Calculations on TaNi2Ag in P4/mmm with MACE-MPA-0 (machine-learned potential) yield a frequency of the lowest Γ-point optical mode (negative values denote imaginary frequencies) of 88.06 cm^-1.